DFT results

According to evGW0@PBEsol, CaPbF6 (Fm-3m) (at 2 GPa) has a calculated smallest direct gap of 7.987 eV. At the PBEsol level, Pb6 S3 Se2 Te1 (P3m1, no. 156) shows a volume of 34.3 Å³ per atom. According to r2SCAN, Al3 La1 Pt4 (R3̄m, no. 166) has a density of states within about 0.2 eV of the Fermi level of 0.255 states/eV per atom. At the PBEsol level, Cu2 O3 Sr1 (Pmmn, no. 59) (-1.5% uniaxial deformation along [001]) shows a lowest optical phonon at the zone centre (negative if imaginary) of 33.92 cm⁻¹. At the PET-OMAD-S (machine-learned potential) level, Be1 Cd3 Se1 Te3 (R3m, no. 160) shows a formation energy of -0.38 eV per atom. According to r2SCAN+rVV10, ordered NbAs₀.₁₂₅P₀.₈₇₅ (Cmm2, no. 35) (at 3 GPa) has a volume of 15.8 Å³ per atom. According to PBEsol, Ti4RuPd (P4/mmm) has a bulk modulus of 167 GPa. At the PET-OMat-S (machine-learned potential) level, Mn2OSe (I-42d) (on the lattice of Cd2OSe) shows a lowest optical phonon at the zone centre (negative if imaginary) of 83.62 cm⁻¹. At the r2SCAN level, CaScCuTe3 (P21/m) (remark: without LO-TO splitting) shows a highest zone-center phonon frequency of 240 cm⁻¹. At the PBEsol level, C1 Ge2 Si4 Sn1 (Cm, no. 8) shows a longitudinal speed of sound in a polycrystal of 6.046 km/s, a transverse speed of sound in a polycrystal of 3.388 km/s and an elastic Debye temperature of 420.9 K. According to HSE06, LiZrIrSn (F-43m) has a calculated band gap of 2.20 eV. At the PET-OMAD-S (machine-learned potential) level, Mo2 Nb1 P4 Ta1 (Pmm2, no. 25) shows a bulk modulus of 201 GPa. At the PBEsol level, Bi2 La1 Y1 (R3̄m, no. 166) shows a lowest optical phonon at the zone centre (negative if imaginary) of 84.68 cm⁻¹. At the N12 level, Ca1 Se1 Te1 Y1 (Cm, no. 8) shows a density of states within about 0.4 eV of the Fermi level of 0.389 states/eV per atom. At the B3PW91 level, ordered Cs₀.₇₅K₀.₂₅Au (Pm3̄m, no. 221) shows a calculated band gap of 2.69 eV. According to r2SCAN, Ga1 Mg6 Zn1 (Pm3̄, no. 200) has a density of 2.904 g/cm³, a mean distance to the nearest neighbour of 2.792 Å, a lattice constant a of 5.436 Å and a mean distance from the Ga site to its 12 nearest neighbours of 3.041 Å. According to PET-MAD-S 1.6 (machine-learned potential), AgAuSn (R-3m) has a shear modulus (Hill average) of 11.10 GPa, a Young's modulus (Hill average) of 31.48 GPa, an energy relative to the F-43m structure of 38.52 meV/atom, a Poisson's ratio (Hill average) of 0.418, a longitudinal speed of sound in a polycrystal of 2.709 km/s and a transverse speed of sound in a polycrystal of 1.014 km/s. At the SevenNet-l3i5 (machine-learned potential) level, Ca1 S2 Sn1 (P4/mmm, no. 123) (cell parameters taken from CaSnSe₂) (remark: without LO-TO splitting) shows a highest zone-center phonon frequency of 146 cm⁻¹. At the LDA level, Ta4 Ti3 W2 (P3̄m1, no. 164) shows a density of states within about 0.2 eV of the Fermi level of 1.391 states/eV per atom. At the PBEsol level, Sr2Ca4TeSeS4 (C2) shows a formation energy of -2.06 eV per atom. According to SevenNet-0 (machine-learned potential), Ag2 Be1 Se4 Ti1 (I4̄, no. 82) has a volume of 24.1 Å³ per atom. At the HSE06 level, Ti3Cu2 (I4/mmm) (at 4 GPa) (remark: without LO-TO splitting) shows a highest zone-center phonon frequency of 301 cm⁻¹. According to HSE06, PtAgZn2 (Fm-3m) has a bulk modulus of 136 GPa. According to HSE06+D3(BJ), Ge1 S3 Se3 Sn2 (P3m1, no. 156) has a formation energy of -0.42 eV per atom.